First-principles data

crystal & theory & remark & ΔE$_f$ [Ir(s), CH$_4$(g), H$_2$O(g), H$_2$(g) reference] [eV] \\
\hline
Ir(cyclo-CCHCHCHCH)(CO)$_2$ adsorbed on the Ir(100) surface & r2SCAN+rVV10//rev-vdW-DF2 & the same calculation in rev-vdW-DF2 missed its lab check; an adsorbate's ring lies on the surface, and has nearly left its metal & 6.41 \\